Calculated properties

| Crystal | Case | Functional | Remark | Result |
|---|---|---|---|---|
| a free-standing (101) film of 6 cation layers cut from tetragonal (P42/nmc) Hf0.5Zr0.5O2 | indexed on a 3.6 × 3.6 × 5.2 Å cell, Hf and Zr in alternate planes, 1×2 cell, bare, doped with 2 La for Hf and 1 O vacancy per 90 Å² cell, dopants in the middle layers | r2SCAN on r2SCAN+rVV10 geometries | not checked against measurements; the doped film is only metastable | solution energy (taking up hexagonal La2O3 and giving off monoclinic HfO2) 0.084 eV per La |
| free-standing ZrO₂ slab (parent phase: polar orthorhombic Pca21, orientation: (010), cation layers: 6) | clean 2×1 slab, polar direction c, 1 V_O and 2 substitutional La on Zr sites per 54 Å² cell, dopants in cation layer 2 (surface = 1) | one-shot HSE06 on r2SCAN+rVV10 orbitals and geometries | not checked against measurements | solution energy (taking up hexagonal La2O3 and giving off monoclinic ZrO2) -0.131 eV per La |